DFT results

| Formula | Space group | Theory | Result |
|---|---|---|---|
| Na3LiTa2Nb2O12 | Cm | SevenNet-0+D3(BJ) (machine-learned potential) | mean atomic volume 16.1 Å^3/atom |
| PtCu2Al2 | C2/m | EAM (force field) | minimum optical phonon frequency ω_min at the Γ point (imaginary modes negative) 109.7 1/cm |